First-principles data

Q: What does LAK on r2SCAN geometries give for an O atom (bonded to 2 In, 1 Ga and 1 Zn; 2.70 Å from the defect) at an O vacancy holding two H (charge 0; as two H on metals; the missing O was bonded to 1 In, 1 Ga and 1 Zn; nearest metals Ga at 1.8 Å, Zn at 2.2 Å, In at 2.3 Å, Zn at 2.8 Å and Ga at 3.6 Å) in amorphous InGaZnO4 (remark: such values missed their lab check; a learned potential made the glass; includes a lasting rearrangement of the glass)?
A: The nuclear quadrupole coupling constant C_Q of ¹⁷O is -3.14 MHz.